Formula & Theory & Remark & Result \\
\hline
NbTc/Al2O3 stack & r²SCAN with HSE06 band edges & a learned potential made the glass; doubtful & Schottky barrier height for holes 4.346 eV \\
crystalline NbTa/HfSiO4 stack, with 4.5 O/nm² at the interface & r²SCAN with HSE06 band edges & a learned potential made the glass; doubtful & Schottky barrier height for holes 4.402 eV \\
largely disordered TiZr/ZrO2 stack & r²SCAN with HSE06 band edges & a learned potential made the glass; doubtful & Schottky barrier height for holes 4.279 eV \\
Si0.6Hf0.4O2/GaN & r²SCAN with hybrid band edges & a learned potential made the glass & band offset VBM(GaN) − VBM(Si0.6Hf0.4O2) 1.624 eV \\
CuPb on amorphous Al2O3 & r²SCAN with HSE06 band edges & a learned potential made the glass; doubtful & Schottky barrier height for holes 4.169 eV \\
crystalline W/ZrO2 stack & r²SCAN with HSE06 band edges & a learned potential made the glass; doubtful & Schottky barrier height for holes 3.874 eV \\
amorphous Ti0.6Ga0.4O1.31N0.33 on 4H-SiC & r²SCAN with hybrid band edges & a learned potential made the glass & band offset VBM(4H-SiC) − VBM(Ti0.6Ga0.4O1.31N0.33) 1.227 eV \\
MoPt/Al2O3 stack & r²SCAN with HSE06 band edges & a learned potential made the glass; doubtful & Schottky barrier height for holes 3.718 eV \\
monolayer Bi2Se3/CoSi2(111) & r²SCAN+rVV10 with HSE06 band edges & this method failed a lab check: a barrier's change between two contacts, against spectra & Schottky barrier height for holes 1.306 eV \\
crystalline W3TiC4 on amorphous Al2O3 & r²SCAN with HSE06 band edges & a learned potential made the glass; doubtful & Schottky barrier height for holes 4.087 eV \\
Al2Zr2O7/GaN & r²SCAN with hybrid band edges & a learned potential made the glass & band offset VBM(GaN) − VBM(Al2Zr2O7) 1.295 eV \\
AlCa/HfO2 stack & r²SCAN with HSE06 band edges & a learned potential made the glass; doubtful & Schottky barrier height for holes 4.695 eV \\